First-principles data

crystal	space group	case	functional	result
Mg2ZrN2	P-3m1	-	HSE06 hybrid DFT	softest optical mode frequency at q = 0 (negative if unstable) 167.3 cm⁻¹
NaScCdH6	P-6	-	BLYP	softest optical mode frequency at q = 0 (negative if unstable) 56.39 cm⁻¹
SrHfP2O8	C2/m	-	MACE-MPA-0 (machine-learned potential)	softest optical mode frequency at q = 0 (negative if unstable) -36.35 cm⁻¹
antifluorite lithium telluride	Fm-3m	-1.5% equibiaxial strain in (001), other strain components zero	rev-vdW-DF2	softest optical mode frequency at q = 0 (negative if unstable) 261.3 cm⁻¹
CdMg3O4	R-3m	-	r2SCAN meta-GGA	softest optical mode frequency at q = 0 (negative if unstable) 112.4 cm⁻¹
Ni2B	I4/mcm	-	r2SCAN meta-GGA	softest optical mode frequency at q = 0 (negative if unstable) 159.9 cm⁻¹
CoNi3Ag2	P2/m	-	r2SCAN meta-GGA	softest optical mode frequency at q = 0 (negative if unstable) 81.60 cm⁻¹
LuRu2P2	I4/mmm	-	r2SCAN meta-GGA	softest optical mode frequency at q = 0 (negative if unstable) 92.45 cm⁻¹
Mg2STe	R3m	-	r2SCAN meta-GGA	softest optical mode frequency at q = 0 (negative if unstable) 64.74 cm⁻¹; lattice thermal conductivity at 300 K, averaged over x, y and z 11.74 W/(m·K); κL (⊥ c, 300 K) 13.20 W/(m·K); κL,c(300 K) 8.824 W/(m·K); directionally averaged lattice thermal conductivity at 300 K without isotope scattering 12.42 W/(m·K)
Ga5P2As3	Imm2	-	DFT (PBEsol)	softest optical mode frequency at q = 0 (negative if unstable) 65.81 cm⁻¹
rocksalt hafnium carbide	-	uniaxially strained by +1.5% along [110]	PET-OMat-S (machine-learned potential)	softest optical mode frequency at q = 0 (negative if unstable) 346.2 cm⁻¹
LaAuTe2	Pnnm	-	DFT (PBEsol)	softest optical mode frequency at q = 0 (negative if unstable) -29.22 cm⁻¹
Ba2YPdO6	Fm-3m	-	DFT (PBEsol)	softest optical mode frequency at q = 0 (negative if unstable) 63.34 cm⁻¹
Al3P2As	C222	-	r2SCAN meta-GGA	softest optical mode frequency at q = 0 (negative if unstable) 112.9 cm⁻¹; lattice thermal conductivity at 300 K, averaged over x, y and z 46.73 W/(m·K); directionally averaged lattice thermal conductivity at 300 K without isotope scattering 46.73 W/(m·K)
CrB-type scandium monosilicide	Cmcm	P = 5 GPa	r2SCAN meta-GGA	softest optical mode frequency at q = 0 (negative if unstable) 201.7 cm⁻¹
SrCaO2	I41/amd	-	r2SCAN meta-GGA	softest optical mode frequency at q = 0 (negative if unstable) 142.5 cm⁻¹; average high-frequency dielectric constant 3.525; direction-averaged n(0) 1.878; birefringence Δn (ne − no) 0.001